[scalar-relativistic r2SCAN] magnesium–bromine neutral-atom pair in isolation, lowest electronic state found, positive when Br carries the partial positive charge: dipole moment μ at an interatomic distance of 1.2 Å = 0.82 D, dipole moment μ at an interatomic distance of 1.3 Å = 0.35 D, dipole moment μ at an interatomic distance of 1.4 Å = -0.01 D, dipole moment μ at an interatomic distance of 1.5 Å = -0.27 D, dipole moment μ at an interatomic distance of 1.6 Å = -0.51 D, dipole moment μ at an interatomic distance of 1.8 Å = -1.05 D